Formula	Symmetry	Method	Remark	Energy relative to the composition-weighted average of KNaTiO$_{3}$ and AgNaTiO$_{3}$ in their C2/c forms [meV per atom]
KAgNa$_{2}$Ti$_{2}$O$_{6}$	C2	LDA	doubtful: it includes the strain energy of another functional's geometry	5.463